Simulation summary

| crystal | case | theory | remark | desorption rate constant at 200 °C, log10(k/s⁻¹) | desorption rate constant at 300 °C, log10(k/s⁻¹) | desorption rate constant at 400 °C, log10(k/s⁻¹) |
|---|---|---|---|---|---|---|
| IrO3 adsorbed on the Ir (100) facet | - | detailed balance with unit sticking on r²SCAN+rVV10//rev-vdW-DF2 | the same calculation in rev-vdW-DF2 missed its lab check on binding energies; some starts fell apart, so it may be short-lived | -27.5 | -19.5 | -13.9 |
| CH3N(CH3)CHCH2(ads) on Ni2Al3(10-11) with Al termination | - | detailed balance with unit sticking on rev-vdW-DF2 | this method missed its lab check on binding energies | -3.9 | 0.1 | 2.9 |
| NH3 adsorbed on Al-terminated D023-ZrAl3(110) | - | detailed balance with unit sticking on RPBE//rev-vdW-DF2 | the same calculation in rev-vdW-DF2 missed its lab check on binding energies | 9.4 | 10.3 | 11.0 |
| PH3 adsorbed on Al-terminated NiAl(100) | - | detailed balance with unit sticking on RPBE//rev-vdW-DF2 | the same calculation in rev-vdW-DF2 missed its lab check on binding energies | 11.1 | 11.7 | 12.2 |
| Al(N(CH3)2)2(iPr-amd) adsorbed on Al/Cu-terminated θ-CuAl2(101) | iPr-amd: N,N'-diisopropylacetamidinate | detailed balance with unit sticking on optB88-vdW//rev-vdW-DF2 | the same calculation in rev-vdW-DF2 missed its lab check on binding energies | 0.8 | 4.5 | 7.1 |
| N2 adsorbed on the Si/Ti termination of Ti5Si3(0001) | - | detailed balance with unit sticking on r²SCAN+rVV10//rev-vdW-DF2 | the same calculation in rev-vdW-DF2 missed its lab check on binding energies; run without spin, with rev-vdW-DF2's change with spin added; the program warned about an electronic state | -10.6 | -5.9 | -2.6 |
| CoI2 adsorbed on the Co/Si termination of CoSi2(110) | - | detailed balance with unit sticking on optB88-vdW//rev-vdW-DF2 | the same calculation in rev-vdW-DF2 missed its lab check on binding energies | -22.5 | -15.6 | -10.7 |
| SiI3OCH3 adsorbed on Si-terminated ZrSi2(021) (axes c < a < b) | - | detailed balance with unit sticking on rev-vdW-DF2 | this method missed its lab check on binding energies | 9.4 | 10.8 | 11.8 |
| CH3CCH* on Al/Cu-terminated η2-CuAl(001), Miller indices in the b < c < a setting | - | detailed balance with unit sticking on RPBE//rev-vdW-DF2 | the same calculation in rev-vdW-DF2 missed its lab check on binding energies | 3.3 | 5.7 | 7.3 |
| SiI3CH3/C54-TiSi2(131) (Si/Ti-terminated, axis convention a < b < c) | - | detailed balance with unit sticking on RPBE//rev-vdW-DF2 | the same calculation in rev-vdW-DF2 missed its lab check on binding energies; an adsorbate has partly split; some starts fell apart, so it may be short-lived | 7.6 | 9.1 | 10.2 |